Computed values

Q: What does DFT-PBE give for MgCdZnO$_3$ in Cm (under biaxial strain of -1.5% in the (001) plane)?
A: The volume is 13.5 Å³/atom.

Q: What does GFN1-xTB (tight binding) give for B20 cobalt monosilicide?
A: The volume is 11.5 Å³/atom.

Q: What does DFT-PBE give for B2 ScRu (under biaxial strain of +1.5% in the (001) plane)?
A: The density of states within about 0.2 eV of the Fermi level is 0.987 states/eV per atom, the mean Fermi velocity is 4.854 10⁵ m/s, the energy relative to the unstrained cell is 5.658 meV/atom and the mean in-plane stress, positive in tension is 3.827 GPa.

Q: What does RPBE give for CuAu-ordered InGaP$_2$ in P-4m2?
A: The volume is 24.4 Å³/atom.